Zn2AuPt3 in No. 123, neutral interstitial oxygen (O_i), relative to the pure elements, supercell of 24 atoms; HSE06 (remark: doubtful: it includes the strain energy of another functional's geometry); formation energy 2.7 eV
ZnMoN2 in P63mc, (11-20) surface, 5.8 Å film; HSE06 (remark: doubtful: it includes the strain energy of another functional's geometry); surface energy 2.6 J/m2